{"compound": "intermetallic Hf2VW3", "space_group": "P4/mmm, No. 123", "method": "hybrid DFT (HSE06)", "calculated band gap [eV]": 0.00}
{"compound": "C5H4N2O3Se2", "space_group": "P-1, No. 2", "system": "under 3 GPa", "method": "optB86b-vdW", "calculated band gap [eV]": 1.84}
{"compound": "SiP2O6F2", "space_group": "P-3, No. 147", "method": "HSE06+D3(BJ)", "calculated band gap [eV]": 8.63}
{"compound": "Pd6NiBi", "space_group": "P4/mmm", "system": "-2% uniaxial strain along [001]", "method": "hybrid DFT (HSE06)", "calculated band gap [eV]": 0.00}